[r2SCAN] zinc blende Ge0.5Si0.5, La replacing Ge, ordered model, charge -1, La relaxed off the site, like an interstitial beside a vacancy (remark: rough, as an atom is too loosely held to be harmonic): longitudinal force constant between La and each of the 2 nearest Si atoms neighboring it or its starting site = 6.4 eV/Å², La–Si stretching force constant for the 3rd nearest Si among the neighbors of La and of its initial site = 3.9 eV/Å², stretching constant k(La–Si) for the 4th nearest Si among atoms neighboring La or its starting site = 3.8 eV/Å², La–Ge stretching force constant for the nearest Ge among the neighbors of La and of its initial site = 3.0 eV/Å²